Calculated properties

Q: What does DFT (LDA) give for a neutral Y vacancy in YAlN2 [P-4m2] (32-atom cell) (remark: doubtful: the moment doesn't fit the electron count, so bands are partly filled on this k-mesh)?
A: The M_tot per cell is 2.857 μ_B and the highest spin moment of any atom is 0.365 μ_B.

Q: What does BEEF-vdW give for a slab model of the (101) surface of LaY2Sc2 (roughly 12 angstroms thick, using the ordered phase's crystallographic axes, outermost scandium atoms replaced by hafnium)?
A: The computed E_g is 0.0 eV.

Task: estimate the r2SCAN+D3(BJ) result for an atomically thin sheet of VSn2S6 [R-3] (2-layer).
Answer: average distance from each atom to its closest neighbor 2.406 Å, out-of-plane distance between the outermost atoms 8.477 Å and mean interlayer d-spacing 5.680 Å

Q: What does rVV10 give for substitutional phosphorus on the tellurium site (P_Te) (site 1 of 2) in ordered HfS0.4Se1.2Te0.4 [P3m1] (1 out of 6)?
A: The density of electronic states g(E) within roughly 0.4 eV on either side of the Fermi level is 0.175 states/eV per atom.

Q: What does r2SCAN+SOC give for substitutional zinc on the cadmium site (Zn_Cd) (site 2 of 2) in Ba2Cd2As3 [C2/m] (1 out of 12)?
A: The substitution energy E_sub is 0.1 eV.

Q: What does r2SCAN+rVV10+SOC give for substitutional aluminum on the tin site (Al_Sn) in ordered Sn0.25Ge0.375Si0.375 [Amm2] (1 out of 8)?
A: The computed HOMO-LUMO energy gap ΔE_HL is 0.000 eV.

Q: What does r2SCAN+SOC give for the Na4GaI5(110) surface [C2/m] (8.6 Å slab)?
A: The computed E_g is 3.4 eV.

Q: What does DFT-PBEsol give for LaCo2Pt3 [Cmmm]?
A: The bulk elastic modulus is 172 GPa.